First-principles data

Task: estimate the DFT-r2SCAN result for cubic In1 Rh2 Y1(1 1 0) (space group #225).
Answer: vacuum work function 3.9 eV

Task: estimate the DFT-r2SCAN result for the (001) surface of Rh4Zn2Ga3 (space group I4/mmm).
Answer: vacuum work function 3.2 eV

Q: What does DFT-r2SCAN give for tetragonal Ge1 Mg6 Sb1(1 0 1) (space group #129)?
A: The vacuum work function is 3.4 eV.

Q: What does DFT-r2SCAN give for cubic Ni1 Sc1(1 1 0) (space group #221) (no spin)?
A: The vacuum work function is 3.6 eV.

Q: What does DFT-r2SCAN give for the (101) surface of LiPd3H4 (space group I4/mmm)?
A: The vacuum work function is 3.9 eV.

Task: estimate the DFT-r2SCAN result for monoclinic B1 Be1 Ta1(2 0 1) (space group #12).
Answer: vacuum work function 4.6 eV

Task: estimate the DFT-r2SCAN result for rhombohedral Fe3 Ni1(13-41) (space group #166).
Answer: vacuum work function 4.3 eV

Task: estimate the DFT-r2SCAN result for triclinic Ca2 O7 Sc4(0 1 1) (space group #2).
Answer: vacuum work function 3.0 eV

Q: What does DFT-r2SCAN give for trigonal Ca1 Pb5(20-21) (space group #164)?
A: The vacuum work function is 3.7 eV.

Task: estimate the DFT-r2SCAN result for hexagonal Ga2 N2 Yb1(10-10) (space group #194).
Answer: vacuum work function 3.3 eV

Q: What does DFT-r2SCAN give for orthorhombic Ir2 Ni2 Rh1(1 1 0) (space group #71)?
A: The vacuum work function is 5.2 eV.

Q: What does DFT-r2SCAN give for orthorhombic Ag5 Sc6(1 2 3) (space group #71)?
A: The vacuum work function is 3.5 eV.

Task: estimate the DFT-r2SCAN result for the (10-17) surface of SrNi2Si (space group R-3m) (no spin).
Answer: vacuum work function 2.7 eV

Q: What does DFT-r2SCAN give for the (010) surface of Mg6Pd3Sn (space group Cmmm)?
A: The vacuum work function is 3.3 eV.

Task: estimate the DFT-r2SCAN result for hexagonal Co1 Si1 Th1(10-12) (space group #194).
Answer: vacuum work function 3.7 eV

Q: What does DFT-r2SCAN give for tetragonal In1 Ir1 Mg1(1 1 2) (space group #131)?
A: The vacuum work function is 4.2 eV.

Task: estimate the DFT-r2SCAN result for orthorhombic Ge1 Os1 Si1(2 1 1) (space group #64).
Answer: vacuum work function 4.8 eV

Task: estimate the DFT-r2SCAN result for cubic Cd3 Li1(1 1 0) (space group #221).
Answer: vacuum work function 4.0 eV

Task: estimate the DFT-r2SCAN result for orthorhombic As4 Sc5 Te1(0 0 1) (space group #71).
Answer: vacuum work function 3.5 eV

Task: estimate the DFT-PBEsol result for the (20-1) surface of Sc4SbI5 (space group C2/m).
Answer: vacuum work function 3.4 eV

Q: What does DFT-r2SCAN give for the (010) surface of HfZr2O (space group Pnna)?
A: The vacuum work function is 4.1 eV.

Q: What does DFT-r2SCAN give for the (221) surface of YB4 (space group P4/mbm)?
A: The vacuum work function is 4.0 eV.
In the lab, YB4 (phase not stated) shows a work function of 3.2 eV (1530 to 1890 K, Richardson value, powder cathode on Ta after conditioning, thermionic emission).

Q: What does r2SCAN+rVV10 give for the (311) surface of CuTe (space group Fm-3m)?
A: The vacuum work function is 5.0 eV.

Q: What does DFT-r2SCAN give for hexagonal C1 Hf3 K1 N4 Y1(21-30) (space group #186)?
A: The vacuum work function is 2.8 eV.

Task: estimate the DFT-r2SCAN result for AlB2-type LuB2(11-21).
Answer: vacuum work function 3.1 eV

Task: estimate the DFT-r2SCAN result for cubic Li1 Ni2 Si1(2 1 0) (space group #225) (no spin).
Answer: vacuum work function 3.8 eV

Task: estimate the DFT-r2SCAN result for cubic Cu1 Dy2 Rh1(1 1 0) (space group #225).
Answer: vacuum work function 3.2 eV

Q: What does DFT-r2SCAN give for tetragonal Be2 Co1 Fe1(1 0 0) (space group #139)?
A: The vacuum work function is 4.5 eV.

Task: estimate the r2SCAN+rVV10 result for orthorhombic Hf1 N1 Ta2(0 1 0) (space group #71).
Answer: vacuum work function 4.2 eV

Task: estimate the DFT-r2SCAN result for hexagonal Ba1 Mg1 Zn4(10-13) (space group #191).
Answer: vacuum work function 2.8 eV

Task: estimate the DFT-r2SCAN result for hexagonal Al3 Hf2 Ir1(10-10) (space group #194).
Answer: vacuum work function 3.8 eV

Task: estimate the DFT-r2SCAN result for orthorhombic Al1 Ga1 Si1 Y1(1 7 0) (space group #63).
Answer: vacuum work function 4.1 eV